cubic Y2O3, yttrium vacancy defect, defect charge +1, spin quantum number 1, Y lattice site coordinated to 6 O, ⟨d⟩ = 2.28 Å, point symmetry approx. C1; PBEsol on HSE06 geometries (remark: the state is in doubt); total spin population on the O atoms 2.02 electrons; total spin population on the Y atoms -0.02 electrons
aqueous cleavage of the Si-C bond of Si(OH)3-C≡CH (a cluster model of a low-k film, as made or after a plasma) by F⁻, associative pathway, 3 additional explicit waters, etchant concentration 1 mol/L; ωB97M-V/SMD//B3LYP-D4 (remark: this method missed its lab check); free energy of the pre-reaction complex with respect to the isolated reactants at 25 °C 9.1 kJ/mol; Gibbs free energy of the first transition state (Si-F bond formation) relative to the separated reactants at 25 °C 28.1 kJ/mol; ΔG of the first intermediate (adduct) vs. separated reactants at 25 °C 11.8 kJ/mol; Gibbs energy of the second transition state relative to the separated reactants (Si-C breaks, 25 °C) 47.2 kJ/mol; ΔG(IM2) relative to isolated reactants (bond cleaved, new group on central atom, T = 25 °C) 22.7 kJ/mol; relative free energy of TS3 (2 H transfers, 25 °C, isolated reactants = 0) 33.5 kJ/mol
clean GaN (11-20), reaction Be (adatom) + Ga (top layer) → Be (top layer) + Ga (adatom) (incorporation of an adatom), cell cross-section 1.14 nm² parallel to the surface; HSE06-D3(BJ)//r²SCAN+rVV10 (remark: not checked against measurements); incorporation energy (negative if favourable) -1.87 eV
a-InGaZnO4 (cooling rate 270 K/ps), O atom (bonded to 2 Ga and 1 Zn; 3.68 Å from the defect) at an O vacancy (charge +2; the missing O was bonded to 2 Ga and 1 Zn; nearest metals Ga at 2.1 Å, Ga at 2.7 Å, Zn at 2.7 Å, Ga at 3.4 Å and Zn at 3.9 Å); r²SCAN (remark: not checked against measurements; a learned potential made the glass; without the cell's charged background, about 0.2 eV higher per unit of positive charge; with the core hole its sign may differ); initial-state oxygen 1s core-electron binding energy minus its mean value in the film without defects -0.03 eV; O 1s binding energy shift in the initial-state approximation, relative to the same atom without the defect 0.04 eV
amorphous Al2O3 with 7.2 OH per 100 Å² of surface, bis(ethylcyclopentadienyl)ruthenium adsorbed on a full inhibitor layer of ethanol (bound by EtOH + OH* → C2H5O* + H2O; 5.4 per nm²), cell footprint 1.11 nm²; transition-state theory on optB88-vdW//r²SCAN+rVV10 (remark: not checked against measurements; one patch of a glass that a learned potential made; the slab has a lower form; with estimated vibrations); k_B T² d ln k_des/dT for molecular desorption at 250 °C 0.89 eV; decadic logarithm of the molecular desorption rate constant in s⁻¹ at 150 °C 7.7; decadic logarithm of the molecular desorption rate constant in s⁻¹ at 250 °C 9.7; decadic logarithm of the molecular desorption rate constant in s⁻¹ at 350 °C 11.1
H-terminated Si(111) (one H per surface Si atom), etch step (*Si)SiH2F + HF(g) + H2O(g) → *SiH + H2O(g) + SiH2F2(g) (HF breaking the last Si-Si back bond, with H2O as the proton's relay), computational cell spanning 1.15 nm² in the surface plane; transition-state theory on RPBE//r²SCAN+rVV10 (remark: r2SCAN+rVV10 missed its lab check on barriers); base-10 logarithm of the first-order rate constant in s⁻¹ for reaction of the adsorbed reactant at 25 °C -9.7
interstitial F in amorphous Ga-Zn oxide (Ga:Zn = 1:2), at a site where it rests at charge -1 as a fluoride ion, with F bonded to Zn at 1.98 Å, Zn at 2.09 Å, Zn at 2.13 Å, Fermi level at the conduction band minimum, against ½F2; HSE06 (remark: a learned potential made the glass; not checked against measurements; one site in one model; includes a lasting rearrangement of the glass); E^f (q = -1) -3.57 eV
NiH(tmeda)Cl adsorbed on Ni(111), tmeda: tetramethylethylenediamine; RPBE//rev-vdW-DF2 (remark: the same calculation in rev-vdW-DF2 missed its lab check; some starts fell apart, so it may be short-lived); formation energy referenced to solid Ni and gas-phase CH4, NH3, HCl and H2 6.19 eV
gas-phase reaction TeH(OEt) → TeH + OEt; a collision-limit estimate on ωB97M-V//PBE0-D3(BJ) (remark: not checked against measurements; spin-orbit coupling is treated only roughly); log10 k_∞ (s⁻¹), upper bound, 200 °C -3.4; log10 k_∞ (s⁻¹), upper bound, 300 °C 0.3; log10 k_∞ (s⁻¹), upper bound, 400 °C 2.9
4H-SiC, technetium substituting for silicon, lowest-energy configuration for each charge state; r²SCAN (remark: not checked against measurements); lowest principal value of the defect elastic dipole, q = -1, Fermi energy at the valence-band maximum (expansion positive) 8.4 eV; intermediate principal value of the force dipole tensor (elastic dipole, positive for dilation of the crystal) in the -1 charge state, E_F at the valence band top 8.4 eV; largest elastic dipole eigenvalue at charge -1, Fermi energy at the valence-band maximum (positive if the lattice expands) 11.9 eV
gas-phase reaction Al(CH3CH(CH2)CH3)2Br → AlBr + CH3CH(CH3)CH2CH2CH(CH3)CH3; ωB97M(2)//PBE0-D3(BJ) (remark: not checked against measurements); molar enthalpy of reaction at 298 K 85.0 kJ/mol
gaseous S(O)H2, name: dihydridooxosulfur; ωB97M-V//ωB97X-D3(BJ); E(cation//cation) − E(cation//neutral) -0.15 eV
polar orthorhombic (Pca21) Hf0.5Zr0.5O2 with Gd on 6.25% of the cation sites and compensating vacancies on 1.56% of the O sites, (001) film at -2% biaxial strain, one quasi-random Hf15Zr15Gd2O63 cell, uniform polarization reversal with the polar and spacer layers swapping roles; r²SCAN+rVV10 (remark: 4f levels left out); transition-state cell volume normalized per cation site 33.01 Å^3; calculated E_gap (at the transition state) 4.03 eV
the gas-phase dissociation SnH2(OMe)2⁻ → SnH2(OMe)⁻ + OCH3; ωB97M-V//ωB97X-D3(BJ) (remark: not checked against measurements); energy of dissociation at 0 K 1.49 eV
solid C13H36Si4 (SMILES C[Si](C)(C)C([Si](C)(C)C)([Si](C)(C)C)[Si](C)(C)C), crystal of discrete molecules, P213, 4 f.u. per primitive cell; rev-vdW-DF2 (remark: this method missed its lab check on differences between like compounds; this functional's sublimation energies depend on the pseudopotentials); static sublimation energy without vibrational contributions 108.9 kJ/mol; latent heat of sublimation at 298 K 104.2 kJ/mol; static sublimation energy without molecular relaxation 109.8 kJ/mol; energy change upon gas-phase geometry optimization of a molecule extracted from the crystal -0.9 kJ/mol
the reaction Ta((CH3)3CN)(N(CH3)2)3* → Ta(CH3C(CH2)(CH3)N)(N(CH3)2)3* + H* on Al-terminated Al3Ta(110); r²SCAN+rVV10//rev-vdW-DF2 (remark: the same calculation in rev-vdW-DF2 missed its lab check); forward barrier E_a,fwd, referenced to the adsorbed reactant 1.39 eV; energy of the activated complex relative to the reactant in the gas phase -1.41 eV